Relaxed structures from a DFT study of Zn on Al's site near the interface of amorphous Al2O3 on amorphous In3GaZn2O8

They can include metastable forms and reference structures, such as a clean host or a free molecule. Learned potentials proposed many of the starting structures, and made any amorphous part.

A periodic cell (Al51Ga10In30O158Zn21, charge +1), relaxed in r2SCAN:
270
Lattice="11 0 0 0 11 0 0 0 26.1985" pbc="T T T"
O 0.317 10.066 0.226
O 7.528 9.47 0.27
In 8.238 3.521 0.388
In 2.547 3.754 0.642
O 5.526 7.151 0.597
Zn 6.893 0.226 0.808
Zn 3.581 0.34 0.767
O 9.201 5.186 1.034
Ga 5.723 5.272 1.045
In 3.46 7.456 1.127
In 9.387 9.114 1.092
O 5.973 3.209 1.161
O 1.307 7.737 1.185
O 3.846 5.221 1.433
In 0.067 6.044 1.414
Zn 0.045 2.434 1.627
O 9.179 2.251 1.721
O 3.267 9.682 1.75
O 3.297 2.042 1.918
Zn 1.332 9.711 1.966
O 1.036 3.984 2.28
O 9.427 7.5 2.431
O 5.841 0.109 2.456
O 0.862 0.801 2.565
O 8.851 10.525 2.592
Zn 8.441 5.733 2.734
In 5.333 2.13 2.799
O 6.503 5.646 2.773
O 3.947 7.279 3.185
Zn 4.137 5.195 3.423
Ga 10.332 0.105 3.504
Ga 2.34 1.545 3.467
Zn 8.874 2.735 3.541
O 0.565 6.526 3.628
O 0.243 9.45 3.648
In 4.286 9.476 3.571
O 7.163 1.977 3.944
O 9.433 4.511 4.031
Ga 10.188 7.745 4.132
O 4.712 3.528 4.232
In 7.269 10.703 4.152
O 3.539 0.38 4.29
In 0.648 4.455 4.315
Zn 2.31 7.137 4.292
O 6.137 8.938 4.269
O 10.051 1.503 4.622
In 6.412 6.896 4.581
O 2.66 5.301 4.821
O 1.78 2.584 4.889
O 8.533 7.129 5.034
O 2.938 8.733 5.237
Zn 1.175 9.507 5.388
In 6.328 2.868 5.643
O 8.83 10.158 5.595
O 6.85 4.995 5.718
O 10.842 8.111 5.914
Zn 4.318 0.501 6.048
O 6.352 0.508 5.994
In 8.968 5 6.074
In 3.173 3.881 6.152
O 0.121 4.858 6.311
O 5.135 6.904 6.279
In 9.173 1.03 6.479
Zn 1.175 1.622 6.511
O 4.52 2.372 6.631
O 8.155 2.95 6.758
In 8.875 8.406 6.865
O 1.115 10.697 6.868
Zn 0.398 6.58 7.068
In 3.883 8.263 7.126
Zn 5.854 5.478 7.332
O 10.62 2.079 7.476
O 4.298 10.303 7.61
O 2.116 2.86 7.726
O 9.371 6.426 7.669
O 1.787 7.78 7.869
O 7.155 8.731 8.002
In 6.44 10.757 8
O 4.174 4.718 8.085
Ga 0.925 9.482 8.22
O 8.378 0.558 8.382
In 3.998 2.548 8.705
O 10.173 9.157 8.79
O 5.954 1.714 8.913
In 7.789 2.763 8.86
O 6.822 4.823 8.911
In 0.382 3.052 9.125
O 4.358 8.034 9.245
Zn 8.641 5.596 9.258
O 9.44 3.85 9.708
Zn 2.301 7.507 9.813
O 1.816 9.659 9.839
In 6.571 8.178 9.944
In 3.954 10.112 9.867
O 3.257 1.081 9.99
In 4.831 5.198 10.073
In 9.273 0.06 10.18
O 6.075 10.225 10.183
O 10.871 1.328 10.318
Ga 10.168 8.047 10.335
O 1.863 3.75 10.385
O 8.513 7.197 10.408
O 0.548 6.901 10.594
Zn 1.502 0.437 10.665
O 4.639 3.24 10.721
Zn 5.964 1.603 10.916
O 7.962 1.654 10.873
O 3.214 6.307 11.059
O 6.024 6.498 11.161
O 9.866 9.511 11.509
Ga 3.01 2.752 11.575
In 1.431 5.321 11.846
In 9.218 2.937 11.883
O 3.742 9.54 12.006
Zn 7.895 6.375 12.14
O 2.095 1.301 12.31
In 4.495 7.472 12.311
O 10.855 3.988 12.399
O 7.94 4.52 12.57
O 5.286 1.234 12.674
O 6.249 8.594 12.653
O 2.915 4.093 12.848
Zn 5.497 10.353 12.807
O 10.017 1.385 13.28
Ga 9.922 8.967 13.292
O 8.695 7.571 13.473
Ga 0.833 1.431 13.605
In 2.454 9.464 13.646
O 0.624 8.376 13.705
O 0.9 5.67 13.986
O 3.396 7.523 14.001
Al 10.959 4.221 14.132
Ga 5.882 2.06 14.188
O 5.675 3.902 14.216
Al 7.522 4.215 14.262
O 7.7 2.407 14.414
Zn 3.838 4.474 14.4
In 7.135 8.509 14.573
O 6.345 10.465 14.639
O 1.313 10.948 14.573
O 0.947 2.889 14.715
O 9.398 9.921 14.804
Al 0.747 7.091 14.931
O 9.433 4.497 14.979
In 9.131 1.075 15.203
O 7.272 5.705 15.327
O 3.063 9.389 15.703
O 10.198 7.253 15.83
O 5.236 1.581 15.908
O 4.045 5.776 15.909
Al 8.966 5.962 15.925
Al 3.636 7.641 15.859
O 5.617 7.684 15.92
O 1.913 6.891 16.204
Al 6.131 0.071 16.267
O 3.01 3.537 16.272
Al 9.758 8.959 16.297
Al 1.823 10.527 16.279
Al 5.77 5.857 16.385
Al 1.23 2.65 16.484
O 8.07 8.471 16.602
O 10.393 2.068 16.654
Al 2.365 5.205 16.697
O 7.814 0.396 16.768
O 2.061 1.155 16.865
O 0.272 9.721 16.925
Al 4.533 2.867 16.96
O 0.64 4.323 17.017
O 5.735 4.18 17.209
O 5.483 9.853 17.349
Al 9.779 3.578 17.381
O 8.889 5.157 17.497
Al 6.522 8.299 17.469
O 8.043 2.875 17.778
O 6.631 6.416 17.946
O 3.849 7.771 17.86
Al 7.271 4.446 18.095
O 2.56 10.261 18.184
Al 7.889 1.228 18.333
Al 4.082 9.439 18.337
O 2.533 5.317 18.448
O 4.189 2.026 18.452
Al 2.524 1.141 18.715
Al 0.817 9.622 18.664
O 1.412 2.583 18.795
Al 2.715 6.981 18.96
Al 1.108 4.373 19.095
O 1.304 7.997 19.148
O 6.449 0.633 19.163
O 10.183 3.497 19.173
O 6.826 8.588 19.22
O 9.309 0.889 19.341
O 10.13 9.097 19.271
O 0.765 0.22 19.537
Al 10.862 1.858 19.524
O 0.027 5.747 19.477
Al 7.203 6.88 19.649
O 7.535 4.657 19.854
Al 10.645 7.443 19.893
Al 5.044 1.545 19.975
Al 9.409 5.022 19.969
O 8.905 6.803 20.016
O 4.518 9.539 20.063
Al 6.322 10 20.306
Al 9.442 10.364 20.251
O 3.295 0.931 20.43
O 3.34 6.752 20.581
O 5.985 6.3 20.784
O 1.805 4.29 20.908
O 5.882 2.845 20.966
O 7.937 10.262 21.071
O 0.388 1.907 21.271
Al 6.149 4.605 21.303
Al 0.92 0.2 21.43
O 5.546 0.405 21.412
Zn 4.828 7.619 21.483
O 2.023 9.83 21.51
Al 3.758 10.474 21.461
O 0.111 7.432 21.623
O 9.802 4.637 21.654
Al 2.902 5.467 21.662
O 10.379 10.409 21.729
O 6.187 8.849 21.983
Al 1.327 3.083 22.098
O 4.33 4.572 22.233
Al 6.473 1.704 22.294
Al 1.658 8.175 22.395
Al 0.062 5.749 22.541
O 8.137 2.285 22.702
O 3.496 8.386 22.675
Al 7.571 9.616 22.671
O 7.154 4.842 22.834
O 1.829 6.304 22.8
O 2.71 2.402 23.025
Al 8.778 4.061 22.985
O 0.606 4.045 23.343
O 3.949 10.928 23.293
O 0.964 0.4 23.437
Al 10.446 10.029 23.435
Al 4.1 3.378 23.516
O 8.972 8.921 23.494
O 7.032 0.1 23.611
O 5.552 2.374 23.698
O 9.8 5.905 23.796
Al 2.601 0.837 23.876
O 0.702 8.799 23.877
O 4.983 6.506 24.003
Al 6.508 5.773 24.217
Al 4.087 7.949 24.249
Al 8.458 1.444 24.265
Al 5.376 10.82 24.345
Al 9.214 7.394 24.435
O 9.796 0.325 24.592
O 9.303 3.371 24.619
O 7.512 7.121 24.844
O 5.333 9.125 24.852
Al 0.031 3.856 24.973
O 3.972 3.395 25.304
Al 0.487 0.611 25.383
O 2.766 8.03 25.389
O 2.306 0.603 25.559
Al 5.65 2.596 25.599
O 6.532 4.614 25.563
Al 0.973 8.405 25.641
O 7.418 1.788 25.676
O 5.153 0.77 25.844
O 10.222 7.757 25.836
Al 6.507 8.216 25.827
O 0.437 2.34 25.873
O 0.98 4.962 25.979

A periodic cell (Al51Ga10In30O158Zn21, net moment 1 μB), relaxed in r2SCAN:
270
Lattice="11 0 0 0 11 0 0 0 26.1985" pbc="T T T"
O 0.318 10.069 0.226
O 7.531 9.474 0.265
In 8.237 3.528 0.391
In 2.546 3.755 0.644
O 5.524 7.159 0.595
Zn 6.903 0.234 0.805
Zn 3.586 0.341 0.768
O 9.201 5.194 1.031
Ga 5.723 5.28 1.043
In 3.458 7.459 1.127
In 9.388 9.114 1.091
O 5.973 3.213 1.156
O 1.303 7.74 1.182
O 3.846 5.224 1.429
In 0.068 6.043 1.419
Zn 0.042 2.433 1.632
O 9.177 2.254 1.717
O 3.267 9.684 1.751
O 3.294 2.043 1.914
Zn 1.331 9.716 1.967
O 1.036 3.986 2.279
O 5.843 0.116 2.444
O 9.432 7.502 2.429
O 0.862 0.802 2.568
O 8.852 10.526 2.587
Zn 8.443 5.735 2.736
In 5.335 2.132 2.794
O 6.506 5.653 2.765
O 3.939 7.276 3.183
Zn 4.134 5.195 3.425
Ga 10.329 0.104 3.51
Ga 2.341 1.551 3.47
Zn 8.871 2.738 3.539
O 0.566 6.525 3.629
O 0.244 9.45 3.647
In 4.282 9.473 3.577
O 7.162 1.977 3.943
O 9.436 4.514 4.029
Ga 10.189 7.746 4.134
O 4.712 3.528 4.215
O 6.144 8.936 4.238
In 7.267 10.706 4.151
O 3.541 0.382 4.286
In 0.649 4.452 4.318
Zn 2.31 7.135 4.302
O 10.047 1.507 4.617
In 6.413 6.897 4.586
O 2.661 5.3 4.827
O 1.776 2.589 4.887
O 8.536 7.135 5.031
O 2.94 8.733 5.236
Zn 1.176 9.504 5.391
In 6.319 2.88 5.637
O 8.836 10.16 5.585
O 6.852 4.997 5.699
O 10.844 8.109 5.914
Zn 4.316 0.51 6.049
O 6.35 0.505 5.989
In 8.965 4.998 6.075
In 3.154 3.897 6.188
O 0.12 4.857 6.313
O 5.145 6.922 6.279
In 9.163 1.036 6.477
Zn 1.17 1.617 6.51
O 4.516 2.381 6.622
O 8.145 2.953 6.752
In 8.877 8.411 6.867
O 1.12 10.691 6.869
Zn 0.394 6.579 7.075
In 3.89 8.265 7.133
Zn 5.861 5.482 7.331
O 10.61 2.068 7.48
O 4.296 10.309 7.607
O 2.116 2.843 7.732
O 9.368 6.427 7.668
O 1.789 7.777 7.869
O 7.161 8.738 8.006
In 6.436 10.76 8.001
O 4.168 4.719 8.079
Ga 0.926 9.481 8.222
O 8.375 0.555 8.381
In 3.997 2.548 8.707
O 10.173 9.153 8.79
O 5.955 1.716 8.906
In 7.785 2.772 8.858
O 6.829 4.82 8.916
In 0.386 3.043 9.12
O 4.375 8.043 9.246
Zn 8.638 5.597 9.263
O 9.446 3.849 9.708
Zn 2.288 7.514 9.819
O 1.812 9.655 9.84
In 3.954 10.112 9.87
O 3.26 1.077 9.991
In 6.568 8.182 9.95
In 4.824 5.201 10.063
In 9.271 0.065 10.178
O 6.077 10.233 10.187
O 10.87 1.327 10.326
Ga 10.163 8.046 10.338
O 1.861 3.748 10.386
O 8.507 7.201 10.411
O 0.535 6.897 10.601
Zn 1.505 0.439 10.669
O 4.641 3.244 10.715
Zn 5.963 1.607 10.912
O 7.963 1.659 10.871
O 3.209 6.316 11.052
O 6.02 6.49 11.158
O 9.861 9.512 11.511
Ga 3.016 2.759 11.579
In 1.439 5.316 11.846
In 9.224 2.942 11.875
O 3.729 9.534 12.001
Zn 7.881 6.38 12.144
O 2.101 1.304 12.314
In 4.492 7.476 12.304
O 10.856 3.99 12.405
O 7.943 4.522 12.575
O 6.256 8.587 12.641
O 5.289 1.24 12.673
O 2.919 4.098 12.846
Zn 5.506 10.355 12.787
O 10.019 1.387 13.282
Ga 9.921 8.964 13.294
O 8.698 7.567 13.482
Ga 0.836 1.437 13.604
In 2.457 9.469 13.645
O 0.625 8.38 13.71
O 0.9 5.672 13.991
O 3.401 7.528 14.002
Al 10.961 4.223 14.135
Ga 5.883 2.056 14.189
O 5.677 3.9 14.225
Al 7.522 4.213 14.265
O 7.701 2.406 14.424
Zn 3.841 4.482 14.39
In 7.127 8.514 14.564
O 6.345 10.466 14.645
O 1.316 10.952 14.576
O 0.942 2.889 14.721
O 9.402 9.924 14.805
Al 0.748 7.093 14.933
O 9.434 4.498 14.985
In 9.137 1.077 15.205
O 7.272 5.704 15.329
O 3.061 9.389 15.707
O 10.2 7.255 15.835
O 5.24 1.581 15.914
O 4.045 5.775 15.909
Al 8.965 5.967 15.925
Al 3.637 7.641 15.857
O 5.615 7.684 15.921
O 1.915 6.892 16.206
Al 6.138 0.07 16.269
O 3.009 3.536 16.28
Al 9.757 8.96 16.296
Al 1.822 10.53 16.279
Al 5.769 5.857 16.385
Al 1.23 2.652 16.487
O 8.069 8.47 16.6
O 10.394 2.067 16.664
Al 2.366 5.205 16.698
O 7.82 0.394 16.774
O 2.057 1.157 16.872
O 0.271 9.724 16.927
Al 4.533 2.867 16.962
O 0.641 4.326 17.017
O 5.733 4.181 17.215
Al 9.779 3.582 17.38
O 5.485 9.854 17.352
O 8.886 5.16 17.497
Al 6.523 8.299 17.469
O 8.042 2.877 17.777
O 6.629 6.419 17.945
O 3.849 7.772 17.864
Al 7.271 4.447 18.097
O 2.562 10.263 18.188
Al 7.891 1.232 18.333
Al 4.083 9.44 18.337
O 2.535 5.321 18.45
O 4.188 2.027 18.456
Al 2.522 1.144 18.719
Al 0.817 9.625 18.666
O 1.415 2.592 18.802
Al 2.712 6.983 18.964
Al 1.103 4.385 19.095
O 1.306 8.003 19.148
O 6.45 0.637 19.165
O 10.181 3.502 19.172
O 6.823 8.588 19.222
O 9.31 0.895 19.345
O 10.133 9.104 19.276
O 0.766 0.228 19.534
Al 10.863 1.867 19.521
O 0.022 5.756 19.46
Al 7.203 6.878 19.65
O 7.535 4.666 19.854
Al 10.647 7.446 19.903
Al 5.043 1.546 19.979
Al 9.413 5.035 19.962
O 8.903 6.812 20.018
O 4.518 9.544 20.064
Al 6.322 10.002 20.307
Al 9.443 10.37 20.253
O 3.294 0.933 20.436
O 3.332 6.76 20.588
O 5.979 6.305 20.783
O 1.801 4.306 20.915
O 5.882 2.851 20.966
O 7.938 10.264 21.069
O 0.391 1.913 21.27
Al 6.154 4.613 21.299
Al 0.922 0.207 21.426
O 5.55 0.41 21.414
Zn 4.827 7.624 21.485
O 2.016 9.834 21.507
Al 3.752 10.468 21.465
O 9.81 4.647 21.647
O 0.113 7.439 21.626
Al 2.897 5.48 21.679
O 10.376 10.426 21.731
O 6.184 8.856 21.99
Al 1.324 3.094 22.097
O 4.33 4.578 22.235
Al 6.478 1.711 22.294
Al 1.653 8.167 22.391
Al 0.073 5.768 22.535
O 8.14 2.299 22.702
O 3.496 8.403 22.672
Al 7.572 9.623 22.669
O 7.158 4.852 22.833
O 1.84 6.307 22.831
O 2.708 2.411 23.026
Al 8.791 4.087 22.987
O 0.599 4.047 23.345
O 3.949 10.937 23.293
O 0.965 0.408 23.439
Al 10.448 10.034 23.433
Al 4.101 3.385 23.514
O 8.973 8.928 23.494
O 7.034 0.109 23.608
O 5.553 2.381 23.696
O 9.791 5.904 23.787
Al 2.602 0.846 23.876
O 0.704 8.808 23.878
O 4.985 6.518 23.997
Al 6.506 5.782 24.213
Al 4.083 7.956 24.244
Al 8.467 1.462 24.263
Al 5.378 10.827 24.34
Al 9.214 7.398 24.428
O 9.797 0.333 24.592
O 9.304 3.376 24.623
O 7.512 7.128 24.842
O 5.331 9.133 24.851
Al 0.033 3.858 24.975
O 3.973 3.399 25.302
Al 0.49 0.614 25.382
O 2.768 8.038 25.391
O 2.31 0.606 25.56
Al 5.65 2.6 25.596
O 6.531 4.623 25.561
Al 0.974 8.409 25.639
O 7.42 1.794 25.673
O 5.154 0.776 25.84
O 10.222 7.761 25.829
Al 6.505 8.223 25.823
O 0.44 2.342 25.875
O 0.98 4.965 25.98

A periodic cell (Al51Ga10In30O158Zn21, charge -1), relaxed in r2SCAN:
270
Lattice="11 0 0 0 11 0 0 0 26.1985" pbc="T T T"
O 0.312 10.058 0.23
O 7.513 9.441 0.253
In 8.221 3.507 0.396
In 2.556 3.681 0.65
Zn 3.679 0.209 0.664
Zn 6.813 0.188 0.683
O 5.533 7.125 0.752
O 5.922 3.122 1.096
O 9.243 5.142 1.072
Ga 5.715 5.234 1.07
In 9.359 9.087 1.111
In 3.424 7.402 1.155
O 1.239 7.734 1.249
O 3.831 5.166 1.448
In 0.092 5.986 1.458
Zn 0.035 2.399 1.638
O 9.174 2.228 1.713
O 3.255 9.631 1.742
O 3.284 1.955 1.884
Zn 1.319 9.712 1.972
O 1.043 3.939 2.305
O 5.822 0.068 2.385
O 9.395 7.48 2.457
O 0.846 0.763 2.582
O 8.855 10.489 2.613
Zn 8.438 5.703 2.736
In 5.316 2.079 2.758
O 6.506 5.545 2.807
O 3.917 7.22 3.21
Zn 4.108 5.137 3.433
Ga 10.323 0.071 3.538
Ga 2.343 1.507 3.455
Zn 8.852 2.707 3.528
In 4.272 9.427 3.565
O 0.541 6.475 3.667
O 0.237 9.418 3.668
O 7.141 1.934 3.921
O 9.421 4.474 4.05
Ga 10.175 7.718 4.145
In 7.254 10.676 4.123
O 4.683 3.459 4.202
O 6.141 8.9 4.213
O 3.534 0.332 4.283
In 0.626 4.393 4.344
Zn 2.29 7.09 4.321
O 10.033 1.493 4.621
In 6.394 6.858 4.577
O 2.644 5.256 4.845
O 1.771 2.536 4.887
O 8.518 7.103 5.053
O 2.942 8.688 5.243
Zn 1.179 9.467 5.39
In 6.305 2.847 5.613
O 8.824 10.145 5.588
O 6.823 4.962 5.699
O 10.833 8.083 5.929
Zn 4.299 0.482 6.044
O 6.334 0.47 5.976
In 8.938 4.982 6.08
In 3.142 3.845 6.186
O 0.095 4.813 6.343
O 5.168 6.926 6.3
In 9.147 1.027 6.478
Zn 1.168 1.563 6.519
O 4.517 2.351 6.631
O 8.122 2.932 6.751
In 8.86 8.396 6.862
O 1.204 10.637 6.873
Zn 0.377 6.547 7.082
In 3.882 8.245 7.139
Zn 5.851 5.456 7.333
O 10.615 1.933 7.541
O 4.29 10.292 7.618
O 2.115 2.819 7.734
O 9.353 6.416 7.678
O 1.78 7.743 7.886
O 7.158 8.736 8.017
In 6.42 10.753 7.997
O 4.163 4.706 8.094
Ga 0.929 9.456 8.223
O 8.346 0.54 8.386
In 3.99 2.547 8.712
O 10.172 9.155 8.799
O 5.943 1.707 8.915
In 7.778 2.764 8.854
O 6.827 4.81 8.935
In 0.383 3.021 9.091
Zn 8.632 5.591 9.274
O 4.364 8.034 9.259
O 9.449 3.843 9.704
Zn 2.284 7.499 9.827
In 6.559 8.18 9.949
O 1.803 9.652 9.851
In 3.941 10.113 9.866
O 3.247 1.079 10.004
In 4.828 5.2 10.065
In 9.28 0.071 10.16
O 6.06 10.227 10.2
Ga 10.158 8.049 10.344
O 10.851 1.357 10.399
O 1.84 3.737 10.391
O 8.503 7.202 10.42
O 0.528 6.899 10.619
Zn 1.488 0.442 10.671
O 4.636 3.245 10.726
Zn 5.963 1.614 10.915
O 7.96 1.663 10.874
O 3.207 6.309 11.068
O 6.014 6.497 11.171
O 9.852 9.52 11.513
Ga 3.007 2.753 11.573
In 1.432 5.307 11.846
In 9.245 2.944 11.851
O 3.73 9.547 12.003
Zn 7.88 6.388 12.151
O 2.108 1.295 12.326
In 4.484 7.489 12.305
O 10.849 4.008 12.432
O 7.958 4.531 12.582
O 5.296 1.251 12.681
O 6.249 8.596 12.659
Zn 5.51 10.367 12.78
O 2.904 4.084 12.854
O 10.021 1.403 13.288
Ga 9.921 8.981 13.294
O 8.7 7.581 13.492
Ga 0.839 1.458 13.605
In 2.458 9.502 13.643
O 0.629 8.402 13.702
O 0.91 5.686 14.007
O 3.395 7.562 14.005
Ga 5.891 2.074 14.19
O 5.679 3.92 14.227
Al 10.962 4.242 14.16
Al 7.528 4.233 14.271
O 7.705 2.43 14.442
Zn 3.836 4.495 14.384
In 7.133 8.545 14.567
O 1.307 10.97 14.581
O 0.928 2.894 14.741
O 6.344 10.492 14.659
O 9.405 9.945 14.806
Al 0.756 7.121 14.926
O 9.434 4.524 15.01
In 9.158 1.108 15.203
O 7.27 5.737 15.326
O 3.068 9.425 15.712
O 10.21 7.293 15.83
O 5.25 1.615 15.923
O 4.043 5.807 15.896
Al 8.964 6.016 15.92
Al 3.632 7.675 15.858
O 5.612 7.723 15.921
O 1.916 6.931 16.204
Al 6.149 0.108 16.28
O 3.007 3.57 16.271
Al 9.766 8.992 16.301
Al 1.825 10.559 16.276
Al 5.763 5.894 16.378
Al 1.229 2.679 16.513
O 8.075 8.493 16.602
O 10.389 2.094 16.699
Al 2.351 5.237 16.688
O 7.844 0.427 16.768
O 2.073 1.181 16.87
Al 4.541 2.92 16.948
O 0.278 9.768 16.932
O 0.627 4.369 16.979
O 5.742 4.227 17.206
Al 9.8 3.655 17.366
O 5.49 9.898 17.377
O 8.896 5.232 17.502
Al 6.521 8.317 17.466
O 8.057 2.955 17.757
O 6.609 6.464 17.95
O 3.848 7.801 17.867
Al 7.276 4.521 18.097
O 2.587 10.303 18.22
Al 7.943 1.315 18.292
O 2.53 5.349 18.435
Al 4.089 9.454 18.357
O 4.189 2.111 18.451
Al 2.533 1.193 18.713
Al 0.826 9.674 18.676
O 1.41 2.637 18.764
Al 2.704 7.009 18.971
O 6.463 0.755 19.081
Al 1.12 4.423 19.131
O 1.295 8.038 19.109
O 10.181 3.545 19.169
O 6.803 8.64 19.208
O 10.144 9.157 19.273
O 9.284 0.928 19.387
O 0.772 0.281 19.532
Al 10.862 1.907 19.526
O 0.036 5.794 19.469
Al 7.204 6.911 19.673
O 7.518 4.792 19.842
Al 10.661 7.492 19.899
Al 5.057 1.69 19.98
Al 9.411 5.098 19.954
O 8.92 6.884 19.989
O 4.589 9.595 20.102
Al 6.349 10.212 20.103
Al 9.417 10.379 20.263
O 3.328 1.01 20.411
O 3.32 6.836 20.575
O 1.829 4.327 20.905
O 6.048 6.487 20.929
O 5.901 2.974 20.956
O 7.88 10.09 21.017
O 5.643 0.521 21.34
O 0.414 1.957 21.26
Al 6.139 4.75 21.351
Al 3.737 10.561 21.417
Al 0.911 0.238 21.455
O 2.031 9.862 21.466
O 9.797 4.708 21.636
O 0.106 7.501 21.627
Zn 4.856 7.827 21.562
Al 2.897 5.561 21.654
O 10.335 10.488 21.743
Al 1.34 3.135 22.109
O 4.334 4.666 22.22
Al 6.508 1.821 22.299
Al 1.656 8.183 22.416
Al 0.043 5.811 22.533
O 8.183 2.378 22.689
O 5.975 9.135 22.706
Al 7.595 9.694 22.697
O 1.792 6.292 22.823
O 3.419 8.328 22.793
O 7.159 4.905 22.882
O 2.737 2.476 23.029
Al 8.812 4.161 23.023
O 3.96 10.977 23.184
O 0.552 4.05 23.346
O 1.015 0.444 23.395
Al 10.447 10.04 23.439
Al 4.117 3.484 23.525
O 8.981 8.945 23.484
O 7.129 0.219 23.579
O 5.593 2.523 23.666
O 9.736 5.936 23.769
Al 2.658 0.887 23.864
O 0.702 8.838 23.899
Al 5.424 10.476 24.075
Al 8.474 1.474 24.239
O 4.909 6.378 24.216
Al 6.501 5.784 24.289
Al 3.998 7.826 24.332
Al 9.158 7.423 24.437
O 9.836 0.358 24.573
O 9.317 3.395 24.654
O 7.46 7.179 24.855
Al 0.05 3.825 24.995
O 5.106 9.05 25.112
O 3.972 3.342 25.308
Al 0.525 0.59 25.375
O 2.656 7.864 25.443
O 2.337 0.558 25.529
Al 5.623 2.448 25.541
O 5.177 0.64 25.639
O 7.426 1.784 25.656
O 6.632 4.692 25.665
Al 0.925 8.38 25.668
O 10.182 7.759 25.828
O 0.484 2.313 25.886
Al 6.425 8.188 25.906
O 0.997 4.926 26.002
